Computed values

amorphous SiO2 with 4.1 OH groups per square nanometer, reaction O-SiH3* + H2O → O-SiH2(OH)* + H2 (co-reactant's ligand exchange; following O-H* + SiH3(NiPr2) → O-SiH3* + HNiPr2; the grafted Si is bonded to one O of the surface), surface cell area 1.45 nm²; ωB97M-V//r²SCAN+rVV10 with a CCSD(T) cluster correction (remark: r2SCAN+rVV10 missed its lab check on barriers; one patch of a glass that a learned potential made); activation barrier (from the adsorbed state) 1.46 eV; transition-state energy (relative to the separated reactants) 0.85 eV; reverse barrier (from the adsorbed products) 2.13 eV
H-covered Si(001)-(2×1) having one Ge atom as the nearest non-bonded neighbour of the reaction site among equivalent top-layer sites, reaction H* + H* → H2(g) (recombinative desorption) at neighbouring atoms of two dimers in one row (Si-H and Si-H), surface cell area 2.36 nm²; ωB97M-V//r²SCAN+rVV10 (remark: r2SCAN+rVV10 missed its lab check on barriers); activation barrier 2.84 eV; reverse barrier (from the adsorbed products) 0.18 eV; overall barrier (largest rise from any state to a later one, desorption included) 2.84 eV
otherwise adsorbate-free Si(001)-(2×1), reaction PH2* → PH* + H* (decomposition of an adsorbed fragment; the group's H moves to a surface Si atom that is two bonds from its site, and its P atom bonds to a surface Si atom that is two bonds from its site) at the two atoms of one dimer (Si-PH2 and Si-H), surface cell area 2.36 nm²; HSE06-D3(BJ)//r²SCAN+rVV10 (remark: r2SCAN+rVV10 missed its lab check on barriers; a bare dimer is flat rather than buckled in some state; a spin crossing wasn't calculated); activation barrier 1.16 eV
amorphous Si3N4 with 4.3 NH2 and 4.3 NH per 100 Å² of surface, reaction MoCl5 → MoCl5* (in which the surface's Si-N bond parts), 1.16 nm² surface unit cell; rev-vdW-DF2//r²SCAN+rVV10 (remark: r2SCAN+rVV10 missed its lab check on barriers; includes a surface proton's move; its edge-sharing tetrahedra may be unusually reactive; one patch of a glass that a learned potential made; the slab has a lower form); activation barrier (from the adsorbed state) 1.37 eV
amorphous Al2O3 surface bearing 7.2 OH groups per nm², reaction GaMe3 → GaMe2* + Me* (GaMe3 = trimethylgallium), 1.11 nm² surface unit cell; ωB97M-V//r²SCAN+rVV10 (remark: r2SCAN+rVV10 missed its lab check on barriers; includes a surface proton's move; one patch of a glass that a learned potential made; other bonds change too; the slab has a lower form); activation barrier (from the adsorbed state) 1.70 eV
otherwise H-covered Ge(001)-2×1, reaction PH2C(CH3)3(g) → PHC(CH3)3* + H* (dissociative adsorption) at the two atoms of one dimer (bare Ge and bare Ge), 2.56 nm² cell; rev-vdW-DF2//r²SCAN+rVV10 (remark: r2SCAN+rVV10 missed its lab check on barriers); activation barrier (from the adsorbed state) 0.83 eV; transition-state energy (relative to the separated reactants) -0.44 eV; reverse barrier 1.07 eV
amorphous HfO2 surface bearing 6.7 OH groups per nm², reaction C6H6N* + H* → aniline at a full inhibitor layer of aniline (bound by aniline + OH* → C6H6N* + H2O; 4.2 per nm²), 1.19 nm² surface unit cell; ωB97M-V//r²SCAN+rVV10 (remark: r2SCAN+rVV10 missed its lab check on layers' densities and losses; a higher saddle may lie on the way; an unconfirmed saddle; one patch of a glass that a learned potential made); activation barrier 0.67 eV
bare TiN(100) surface, reaction Ru(dmbd)(CO)3 → RuC9H10O3* (in which its C bonds to the surface's N; Ru(dmbd)(CO)3 = tricarbonyl(2,3-dimethylbutadiene)ruthenium), 1.16 nm² surface unit cell; rev-vdW-DF2//r²SCAN+rVV10 (remark: r2SCAN+rVV10 missed its lab check on barriers); activation barrier (from the adsorbed state) 0.64 eV; transition-state energy (relative to the separated reactants) -0.62 eV